Calculated properties

* the reaction WO2F* → WOF* + O* on Si-terminated tetragonal WSi2(112): rev-vdW-DF2 (remark: this method missed its lab check; the saddle has no imaginary mode on a rigid slab; the surface itself rearranges; the barrier may be too low, as DFT didn't follow the whole path) E_TS − E_IS, with the adsorbed reactant as initial state 1.11 eV
* the reaction CH3CH(CH2)CH3* → CH3C(CH2)CH3* + H* on Al-terminated Al3Ta(110): r²SCAN+rVV10//rev-vdW-DF2 (remark: the same calculation in rev-vdW-DF2 missed its lab check) E_TS − E_IS, with the adsorbed reactant as initial state 1.00 eV
* reaction Ru(EtCp)2* → Ru(EtCp)* + (EtCp)* on Ru(0001) precovered with 0.6 (EtCp) per nm², 1.59 nm² surface supercell: rev-vdW-DF2 (remark: this method missed its lab check on clean surfaces' barriers; DFT didn't follow the whole path) E_TS − E_IS, with the adsorbed reactant as initial state 1.37 eV
* cyclo[CH2CH2CH2CH2CH](ads) → cyclo[CH2CH2CH2CHCH](ads) + H(ads) over Si-terminated CoSi2 (111): r²SCAN+rVV10//rev-vdW-DF2 (remark: the same calculation in rev-vdW-DF2 missed its lab check) E_TS − E_IS, with the adsorbed reactant as initial state 1.08 eV
* reaction CoCp(CO)2* → CoCp(CO)* + CO* on Co/Si-terminated CoSi(100): r²SCAN+rVV10//rev-vdW-DF2 (remark: the same calculation in rev-vdW-DF2 missed its lab check; the slab's lower magnetic state isn't used) E_TS − E_IS, with the adsorbed reactant as initial state 0.32 eV, transition-state energy relative to the gas-phase reactant -2.18 eV
* ligand-to-surface H transfer converting Ti(CH3CH(CH2)CH3)F3* to Ti(CH3C(CH2)CH3)F3* + H* on Al3Ti(110) (Al-terminated): RPBE//rev-vdW-DF2 (remark: the barrier may be too low, as DFT didn't follow the whole path; the top lies below the separated reactants or products) E_TS − E_IS, with the adsorbed reactant as initial state 0.53 eV
* the reaction SiClI3* → SiClI2* + I* on Si-terminated NbSi2(10-12): optB88-vdW//rev-vdW-DF2 (remark: the same calculation in rev-vdW-DF2 missed its lab check; the surface itself rearranges) E_TS − E_IS, with the adsorbed reactant as initial state 0.06 eV, transition-state energy relative to the gas-phase reactant -0.84 eV
* scission of surface-bound Ni(CO)2 into surface-bound Ni(CO) and CO on Ni(111): optB88-vdW//rev-vdW-DF2 (remark: the same calculation in rev-vdW-DF2 missed its lab check) E_TS − E_IS, with the adsorbed reactant as initial state 0.17 eV
* the reaction SiH2CH3* → CH3* + SiH2* on Sc/Si-terminated ScSi(010) (axes c < a < b): r²SCAN+rVV10//rev-vdW-DF2 (remark: the same calculation in rev-vdW-DF2 missed its lab check; the program warned about an electronic state) E_TS − E_IS, with the adsorbed reactant as initial state 0.69 eV
* Rh(CH2CHCH2)3* → Rh(CH2CHCH2)2(CH2CHCH)* + H* on Rh(111) with 5.1 × 10¹⁴ H atoms/cm² present beforehand, 1.57 nm² surface supercell: rev-vdW-DF2 (remark: this method missed its lab check on clean surfaces' barriers) E_TS − E_IS, with the adsorbed reactant as initial state 0.58 eV, E_TS(covered) − E_TS(clean), both relative to the gas phase -0.01 eV
* dissociation of adsorbed SiICH3 into adsorbed CH3 and SiI on the Si-terminated TaSi2(10-12) surface: optB88-vdW//rev-vdW-DF2 (remark: the same calculation in rev-vdW-DF2 missed its lab check; the surface itself rearranges) E_TS − E_IS, with the adsorbed reactant as initial state 0.90 eV
* reaction Ni(acac)* → Ni* + acac* on Al/Ni-terminated NiAl(110), acac: acetylacetonate: r²SCAN+rVV10//rev-vdW-DF2 (remark: the same calculation in rev-vdW-DF2 missed its lab check) E_TS − E_IS, with the adsorbed reactant as initial state 1.03 eV
* surface dissociation step H2(ad) → 2 H(ad) on molybdenum(321) with a pre-existing carbon coverage of 7.2 atoms per nm², 1.11 nm² surface supercell: RPBE//rev-vdW-DF2 (remark: the surface itself rearranges) E_TS − E_IS, with the adsorbed reactant as initial state 0.07 eV, activation barrier for the back reaction starting from separately adsorbed products 0.82 eV, transition-state energy relative to the gas-phase reactant -0.18 eV
* the reaction CO* → C* + O* on N/Ti-terminated TiN(100): RPBE//rev-vdW-DF2 E_TS − E_IS, with the adsorbed reactant as initial state 1.86 eV, transition-state energy relative to the gas-phase reactant 1.38 eV
* decomposition of chemisorbed or physisorbed Al(CH3)Cl to surface-bound Al(CH3) and Cl on Al/Co-terminated CoAl(110): optB88-vdW//rev-vdW-DF2 (remark: the same calculation in rev-vdW-DF2 missed its lab check) E_TS − E_IS, with the adsorbed reactant as initial state 0.12 eV
* dissociation of adsorbed CH3C(CH2)(CH3)N into adsorbed CH3C(CH3)N and CH2 on the Si-terminated Mo3Si(110) surface: r²SCAN+rVV10//rev-vdW-DF2 (remark: the same calculation in rev-vdW-DF2 missed its lab check) E_TS − E_IS, with the adsorbed reactant as initial state 1.38 eV
* dissociation of Sc(CH3C(CH2)CH3)Cl2* into ScCl2* and CH3C(CH2)CH3* on Al/Sc-terminated Al3Sc(111): rev-vdW-DF2 (remark: this method missed its lab check; only an estimate, as no saddle converged) E_TS − E_IS, with the adsorbed reactant as initial state 0.54 eV
* the reaction AlH3Cl* → AlH2Cl* + H* on W(110): r²SCAN+rVV10//rev-vdW-DF2 (remark: the same calculation in rev-vdW-DF2 missed its lab check) E_TS − E_IS, with the adsorbed reactant as initial state 0.04 eV
* Si3H8* → SiH3SiH2* + SiH3* on Si-terminated PtSi(011) (lattice parameters b < a < c): r²SCAN+rVV10//rev-vdW-DF2 (remark: the same calculation in rev-vdW-DF2 missed its lab check) E_TS − E_IS, with the adsorbed reactant as initial state 0.54 eV, transition-state energy relative to the gas-phase reactant 0.02 eV
* reaction cyclo[C(CH2CH3)CH2CH2CH2CH2]* → cyclo[C(CH2CH3)CH2CH2CH2CH]* + H* on Ni/Si-terminated NiSi(010) (axes b < a < c): RPBE//rev-vdW-DF2 E_TS − E_IS, with the adsorbed reactant as initial state 1.18 eV
* dissociation of adsorbed AlH(CH3)2I into AlH(CH3)2* and I* on Al-terminated θ-CuAl2(001): rev-vdW-DF2 (remark: this method missed its lab check; the top lies below the separated reactants or products) E_TS − E_IS, with the adsorbed reactant as initial state -0.01 eV
* the reaction Al(CH3)2ClI* → Al(CH3)ClI* + CH3* on Al-terminated γ-TiAl(110): optB88-vdW//rev-vdW-DF2 (remark: the same calculation in rev-vdW-DF2 missed its lab check) E_TS − E_IS, with the adsorbed reactant as initial state 1.16 eV
* dissociation of adsorbed COOH into CO2* and H* on Al-terminated RuAl(100): RPBE//rev-vdW-DF2 E_TS − E_IS, with the adsorbed reactant as initial state 1.61 eV
* *CHCHCHC → *CCHCHC + *H over Co(0001): r²SCAN+rVV10//rev-vdW-DF2 (remark: the same calculation in rev-vdW-DF2 missed its lab check; its magnetic state may differ from rev-vdW-DF2's) E_TS − E_IS, with the adsorbed reactant as initial state 0.59 eV
* reaction SiN(C(CH3)(NCH(CH3)2))(CH(CH3)2)* → iPr-amd* + Si* on Ni-terminated δ-Ni2Si(100) (axes b < a < c), iPr-amd: N,N'-diisopropylacetamidinate: rev-vdW-DF2 (remark: this method missed its lab check; the surface itself rearranges) E_TS − E_IS, with the adsorbed reactant as initial state 0.94 eV
* elementary step CCHCH2CCCHC* + * → CHCCCH2CHC* + C* on Ir(111): optB88-vdW//rev-vdW-DF2 (remark: the same calculation in rev-vdW-DF2 missed its lab check) E_TS − E_IS, with the adsorbed reactant as initial state 1.43 eV
* Cu(111): cyclo[CH(O)CHCHCHCHCHCHCH]* → cyclo[CHCHCHCHCHCHCHCH]* + O*: RPBE//rev-vdW-DF2 E_TS − E_IS, with the adsorbed reactant as initial state 0.12 eV
* Mo(NH2)I4* → Mo(HI)(NH)I3* on the Mo/N-terminated β-Mo2N(001) surface: rev-vdW-DF2 (remark: this method missed its lab check; only an estimate, as no saddle converged) E_TS − E_IS, with the adsorbed reactant as initial state 1.72 eV
* the reaction Ti(CH3NCH2)(N(CH3)2)* → Ti(N(CH3)2)* + CH3NCH2* on Si/Ti-terminated C54-TiSi2(131) (axes a < b < c): RPBE//rev-vdW-DF2 (remark: the barrier may be too low, as DFT didn't follow the whole path) E_TS − E_IS, with the adsorbed reactant as initial state 1.82 eV
* dissociation of adsorbed CH2CNCH2 into adsorbed CH2CN and CH2 on the Si-terminated NiSi2(111) surface: RPBE//rev-vdW-DF2 E_TS − E_IS, with the adsorbed reactant as initial state 0.82 eV
* hydrogen transfer from adsorbed CH3O to the Si-terminated (10-11) surface of hexagonal MoSi2 to form adsorbed HCHO: r²SCAN+rVV10//rev-vdW-DF2 (remark: the same calculation in rev-vdW-DF2 missed its lab check; the surface itself rearranges) E_TS − E_IS, with the adsorbed reactant as initial state 1.65 eV
* dissociation of adsorbed MoO(OH) into MoO2* and H* on Si-terminated Mo5Si3(110): rev-vdW-DF2 (remark: this method missed its lab check) E_TS − E_IS, with the adsorbed reactant as initial state 1.00 eV